Computed values

With r2SCAN meta-GGA, we obtain for rhombohedral AlGaRh2 (No. 166) (2 + 2 superlattice) a formation energy from the elements of -0.95 eV per atom.
Calculations on orthorhombic GeMg2O6Sn (No. 38) (2 + 2 superlattice) with r2SCAN meta-GGA yield a formation energy from the elements of -2.22 eV per atom.
Calculations on MoCr5Al2 (P-4m2) with MACE-MPA-0 (machine-learned potential) yield a formation energy from the elements of -0.05 eV per atom.
With MACE-MPA-0 (machine-learned potential), we obtain for rhombohedral BY5 (No. 166) a formation energy from the elements of 0.03 eV per atom.
With PET-OMAD-S (machine-learned potential), we obtain for monoclinic AlLaSeTe (No. 6) (1 + 1 superlattice) a formation energy from the elements of -1.12 eV per atom.
Calculations on monoclinic AlPRb (No. 12) with PET-OMat-S+D3(BJ) (machine-learned potential) yield a formation energy from the elements of -0.47 eV per atom.
Calculations on Sn2Ge2SeSTe2 (Pm) (1 + 1 superlattice) with r2SCAN meta-GGA yield a formation energy from the elements of -0.21 eV per atom.
Calculations on Ti2CrWMn2 (P4mm) (1 + 1 superlattice) with SCAN+rVV10 yield a formation energy from the elements of -0.03 eV per atom.